Calculated properties

r2SCAN gives C15 LaRh2 [Fd-3m] (on the lattice of LaPt2) a bulk modulus K of 106 GPa.